| crystal | space group | method | result |
|---|---|---|---|
| Ag2HNi3O12P3 | Ima2 | r2SCAN+U | average electron effective mass 0.54 m0 |
| CrHO2 | Pmn2_1 | r2SCAN+U | effective mass of electrons along the crystallographic c axis 1.4 m0; me* along b 1.6 m0; electron m* (∥ a) 3.5 m0 |
| Ag3SnCl8 | C222 | r2SCAN+rVV10 | nearest-neighbour bond length d(Sn–Cl) 2.44 angstrom; nearest-neighbour bond length d(Ag–Cl) 2.53 angstrom |
| Fe2IrSi | F-43m | r2SCAN | reflectance dip wavelength 400 nm; reflectivity at the dip wavelength 38 % |
| F6KNaW | P-31c | r2SCAN+U | ΔE_hull 24 meV per atom; theoretical density 3.84 g/cm^3 |
| ZrSnSi2O7 | C2 | r2SCAN | elastic tensor component C44 75.8 GPa; elastic tensor component C55 87.0 GPa; elastic tensor component C66 50.2 GPa; elastic tensor component C15 -9.2 GPa; elastic tensor component C25 27.1 GPa; elastic tensor component C35 14.6 GPa |
| Ag2IrMg2 | I4/mmm | r2SCAN | calculated VBM–CBM gap 0.00 eV |
| FeLaSb2 | Pmma | r2SCAN | main component Vzz of the EFG tensor at Fe -2.45 ×10²¹ V/m²; asymmetry parameter of the electric field gradient at Fe 0.54 |
| N12P6TeZn4 | I-43m | r2SCAN shifted to the HSE06 gap | threshold energy for direct absorption of 10 per micrometer 5.98 eV; direct absorption coefficient at 589 nm 0.00 per μm; ideal solar conversion efficiency of a 0.5 micron thick PV cell without phonon-assisted absorption 0.0 % |
| Mn2Pd8Sn | C2/m | r2SCAN | Bader volume averaged over Mn sites 11.1 Å^3; Bader volume averaged over Pd sites 16.3 Å^3; Bader volume averaged over Sn sites 15.4 Å^3 |
| Fe2Ir3Zn | P4/mmm | r2SCAN | volume per atom 13.6 Å³/atom |
| C16H16BrF3O2 | P2_1 | r2SCAN+rVV10 | volume per atom 9.4 Å³/atom |
| K2O3Te | P-3 | r2SCAN shifted to the HSE06 gap | threshold energy for direct absorption of 1 per micrometer 4.98 eV; calculated optical absorption onset relative to Eg 0.22 eV; threshold energy for direct absorption of 10 per micrometer 5.15 eV; direct absorption coefficient at 589 nm 0.00 per μm; ideal solar conversion efficiency of a 0.5 micron thick PV cell without phonon-assisted absorption 0.0 % |
| K5O2Cl | I4/mcm | r2SCAN | average electron effective mass 0.51 m0 |
| FePaF6 | Immm | r2SCAN+U | net magnetic moment μ 0.62 μB/atom |
| C6H9Cl3N2O5Sn | P-1 | r2SCAN+rVV10 shifted to the HSE06 gap | threshold energy for direct absorption of 1 per micrometer 5.15 eV; calculated optical absorption onset relative to Eg 1.07 eV; threshold energy for direct absorption of 10 per micrometer 5.87 eV; direct absorption coefficient at 589 nm 0.00 per μm; ideal solar conversion efficiency of a 0.5 micron thick PV cell without phonon-assisted absorption 0.0 % |
| Fe3Ni4V2 | C2/m | r2SCAN | elastic tensor component C44 148 GPa; elastic tensor component C55 74.4 GPa; elastic tensor component C66 137 GPa; elastic tensor component C15 18.3 GPa; elastic tensor component C25 10.6 GPa; elastic tensor component C35 -41.9 GPa |
| Ge2PtRh | Pmc2_1 | r2SCAN | nearest-neighbour bond length d(Rh–Ge) 2.45 angstrom; nearest-neighbour bond length d(Pt–Ge) 2.48 angstrom |
| CrFe3Ni2O24P6 | R3 | r2SCAN+U | calculated minimum direct band gap 0.34 eV |
| LaRhZn11 | C2/m | r2SCAN | formation energy per atom -0.29 eV/atom |
| RhZr5 | Cmmm | r2SCAN | elastic tensor component C44 55.9 GPa; elastic tensor component C55 30.9 GPa; elastic tensor component C66 38.6 GPa |
| Au2CaMg | R-3m | r2SCAN | Au 5d orbital occupancy per atom 9.8; Au 5d-band center vs. EF (occupied states) -4.86 eV |
| AlPd9V2 | P4/mmm | r2SCAN | formation energy per atom -0.40 eV/atom |
| Ba2Pt4Ga3Sn | P-4m2 | r2SCAN | formation energy per atom -0.86 eV/atom |